First-principles data

Calculations on one additional Ar atom incorporated in an amorphous WN matrix (in one cell, at the highest saddle of the easiest endless path, with nearby atoms W 2.22, N 2.35, N 2.41, W 2.47, N 2.54 Å away) with r²SCAN (remark: a learned potential made the glass) yield an Ar net atomic charge (Bader partitioning) of -0.13 e, a rough estimate of the partial volume of argon of 20.5 Å^3 and a max. displacement u_max of the host atoms (reached by N) of 1.75 Å.